formula & case & functional & remark & log10 of the reaction rate per bond in s⁻¹ at 400 °C, in equilibrium with the gas at 1 bar & log10 of the reaction rate per bond in s⁻¹ at 900 °C, in equilibrium with the gas at 1 bar \\
\hline
amorphous H₁₂Si₁₀₈ (a-Si:H, 10 at.% H) & reaction Si-H + HCl → Si-Cl + H2 of one molecule with one Si-H bond, bond length 1.5 Å (site chosen for a low product energy), attacked Si bonded to 1 H and 3 Si, leaving H bonded to 1 Si & transition-state theory on r2SCAN+rVV10 & not checked against measurements; a learned potential made the glass; some cells of the glass have a lower form; no tunnelling or back reaction & -1.8 & 1.7 \\